Crystal, Space group, Functional, Result
huanghoite-(Ce) (BaC₂CeFO₆), -, HSE06 hybrid DFT, max. abs. magnetic moment per Ce atom (within atomic spheres) 0.94 μ_B
nickel cobalt pyrophosphate, "C2, No. 5", HSE06 hybrid DFT, max. abs. magnetic moment per Co atom (within atomic spheres) 2.65 μ_B; max. abs. magnetic moment per Ni atom (within atomic spheres) 1.75 μ_B
CuMg₂O₆W, "P1, No. 1", HSE06 hybrid DFT, max. abs. magnetic moment per Cu atom (within atomic spheres) 0.73 μ_B
Cl₆NiPdTl₂, "Fm-3m, No. 225", HSE06 hybrid DFT, max. abs. magnetic moment per Ni atom (within atomic spheres) 1.58 μ_B; max. abs. magnetic moment per Pd atom (within atomic spheres) 1.22 μ_B